[r2SCAN] Co5NiPt2 (Amm2): calculated band gap = 0.00 eV
[r2SCAN] triclinic copper(II) niobate (CuNb2O6) (P-1), Fe_Cu defect, sublattice concentration 1/4 (remark: not the ground state): lattice constant a = 3.809 Å, lattice constant b = 5.235 Å, lattice constant c = 6.556 Å, mean distance from the doped site to its 4 nearest neighbours = 2.006 Å, change in volume per atom = -1.326 %
[EAM (force field)] TiMo2 (P-3m1): elastic constant C44 = 72.20 GPa, Poisson's ratio (Hill average) = 0.292, longitudinal speed of sound in a polycrystal = 5.986 km/s, transverse speed of sound in a polycrystal = 3.242 km/s, elastic Debye temperature = 424.6 K
[r2SCAN+rVV10] tetragonal La3Sn4Bi (I4/mcm), neutral V_Bi defect, 32-site supercell: density of states within about 0.4 eV of the Fermi level = 0.556 states/eV per atom
[r2SCAN] TiPt, (110) film, thickness t ≈ 8 Å: density of states within about 0.2 eV of the Fermi level = 0.739 states/eV per atom
[PBEsol] Hf3SnSe6Te2, As_Te defect (next to 3 Hf) in a sheet, sublattice concentration 1/6: density of states within about 0.4 eV of the Fermi level = 0.218 states/eV per atom
[r2SCAN+D3(BJ)] monoclinic ordered GaSe0.375S0.625 (Cm): mean distance from Se to its 3 nearest neighbours = 2.437 Å, mean distance from S to its 3 nearest neighbours = 2.338 Å
[PBEsol] Mn6Co5Ni (Immm), (001) surface, 18.0 Å film: work function = 4.75 eV